| Compound | Case | Theory | Remark | ⁷¹Ga C_Q [MHz] |
|---|---|---|---|---|
| low-density amorphous structure of InGaZnO4 at 4.75 grams per cubic centimetre | Ga atom (bonded to 4 O; 3.92 Å from the defect) at interstitial H (charge -1; as H on metal; nearest metals Zn at 1.7 Å, In at 2.2 Å, In at 2.2 Å, Ga at 2.9 Å and In at 3.3 Å) | HSE06 on r2SCAN geometries | such values missed their lab check; a learned potential made the glass; usually not the lowest form at this charge; includes a lasting rearrangement of the glass | 13.1 |